Formula, Symmetry, Method, Result, experimental value
NaGaB2O5, Cc, r2SCAN meta-GGA, density 2.66 g/cm³; energy above competing phases 64 meV/atom; cohesive energy 5.74 eV/atom, -
Ca(OH)Br·H2O, Pmm2, r2SCAN+D3, density 2.79 g/cm³; energy above competing phases 63 meV/atom, -
LiSrSb, Pnma, r2SCAN meta-GGA, density 4.35 g/cm³; cohesive energy 3.11 eV/atom, -
CaFe2O4 (calcium ferrite), R-3m, r2SCAN meta-GGA, density 4.15 g/cm³; cohesive energy 5.35 eV/atom, CaFe2O4 (Pnma): density = 4.68 g/cm³
Rb3AgSn4, Pmmn, DFT (PBE), density 4.21 g/cm³; energy above competing phases -55 meV/atom; cohesive energy 2.47 eV/atom, -
MgRu2Si, Fm-3m, r2SCAN meta-GGA, density 8.03 g/cm³; cohesive energy 5.10 eV/atom; states at Fermi level 0.80 per eV per atom, -
RbNa2BO3, Pmmn, r2SCAN meta-GGA, density 2.98 g/cm³; energy above competing phases 64 meV/atom; cohesive energy 4.59 eV/atom, -
Ge (germanium), P6/mmm, DFT (PBE), density 6.23 g/cm³; energy above competing phases 245 meV/atom; cohesive energy 3.49 eV/atom; states at Fermi level 0.44 per eV per atom, "Ge (diamond structure, Fd-3m): cohesive energy = 372 kJ/mol; Ge (diamond, Fd-3m): density = 5.3 g/cm³ (300 K)"
Cs2NiO2(O2), C2/c, r2SCAN+U, density 4.05 g/cm³; energy above competing phases 29 meV/atom, -
TlLaF6, C2/m, r2SCAN meta-GGA, density 7.30 g/cm³; cohesive energy 4.64 eV/atom, -
NpIr2Si2, I4/mmm, r2SCAN meta-GGA, density 12.92 g/cm³; energy above competing phases 182 meV/atom; cohesive energy 6.44 eV/atom; states at Fermi level 0.61 per eV per atom, -
MnS2 (manganese disulfide), P-3m1, r2SCAN+rVV10, density 3.60 g/cm³; energy above competing phases -58 meV/atom; cohesive energy 4.00 eV/atom, "MnS2 (hauerite, Pa-3): density = 3.46 g/cm³ (specific gravity)"